DFT results

bcc Fe / AM05 / Debye characteristic temperature from elastic data: 511.8 K; vs experiment: Debye temperature = 477 K (0 K, from elastic constants)
ordered In0.75Ga0.25As (Amm2) / PET-OMat-S (machine-learned potential) / Debye characteristic temperature from elastic data: 245.0 K
half-Heusler CuMnSb, at the lattice parameters of MnPtSb / DFT (r2SCAN) / Debye characteristic temperature from elastic data: 269.6 K
C1b MnPtSb / DFT (r2SCAN) / Debye characteristic temperature from elastic data: 232.2 K
CdMgTe3Zn (P3m1) / DFT (PBEsol) / Debye characteristic temperature from elastic data: 181.9 K
HfMgO8Ta2 (P2), at the lattice parameters of MgTiTa2O8 / DFT (PBEsol) / Debye characteristic temperature from elastic data: 443.6 K
C2TaZr (R-3m) / DFT (PBEsol) / Debye characteristic temperature from elastic data: 642.3 K
Li2TaNbO6 (Pmm2) / DFT (PBE) / Debye characteristic temperature from elastic data: 502.6 K
Al2GaN4Sc (P3m1) / DFT (PBEsol) / Debye characteristic temperature from elastic data: 631.1 K
CuAl3 (P4/mmm) / EAM (force field) / Debye characteristic temperature from elastic data: 522.4 K
wurtzite GaN (P63mc) / AM05 / Debye characteristic temperature from elastic data: 621.6 K; vs experiment: Debye temperature = 600 K (wurtzite)
orthorhombic PtSi / DFT (r2SCAN) / Debye characteristic temperature from elastic data: 335.8 K
InSe (Pnnm), on the lattice of InS / PET-OMAD-S (machine-learned potential) / Debye characteristic temperature from elastic data: 192.0 K; vs experiment: unstrained InSe (hexagonal): Debye temperature = 190 K
As3In5PSb (Cm) / PET-MAD-S 1.6 (machine-learned potential) / Debye characteristic temperature from elastic data: 231.2 K
Al2As4BGa (Cm) / SevenNet-l3i5 (machine-learned potential) / Debye characteristic temperature from elastic data: 320.1 K
Co (Fm-3m) / DFT (PBEsol) / Debye characteristic temperature from elastic data: 541.8 K; vs experiment: Debye temperature = 410 K (cubic)
Sb (P63/mmc) / DFT (LDA) / Debye characteristic temperature from elastic data: 186.8 K; vs experiment: Sb (R-3m): Debye temperature = 200 K (0 to 300 K, approximate value)
ordered InP0.25As0.75 (Cmm2) / GFN1-xTB (tight binding) / Debye characteristic temperature from elastic data: 188.1 K
Cu2S (Cmcm) / PBEsol+U / Debye characteristic temperature from elastic data: 257.2 K; vs experiment: Cu2S (α, Aem2): Debye temperature = 300 K
As2In4NP (Pm) / PET-OMAD-S (machine-learned potential) / Debye characteristic temperature from elastic data: 255.9 K
CGe3 (P63mc) / GFN1-xTB (tight binding) / Debye characteristic temperature from elastic data: 313.6 K
C3Ge3Si4Sn2 (Cm) / PET-OMat-S (machine-learned potential) / Debye characteristic temperature from elastic data: 419.1 K
ordered In0.25Ga0.75Sb (Pm) / PET-MAD-S 1.6 (machine-learned potential) / Debye characteristic temperature from elastic data: 236.0 K
AlAs2GaIn2Sb2 (Fmm2) / MACE-MPA-0 (machine-learned potential) / Debye characteristic temperature from elastic data: 226.3 K